Calculated properties

With WC, we obtain for tetragonal SnSi3S8 [P-4, No. 81] (remark: doubtful: it includes the strain energy of another functional's geometry) an excess enthalpy over a mechanical mixture of I-42d SiS2 and I-42d SnS2 of -3.599 meV atom⁻¹.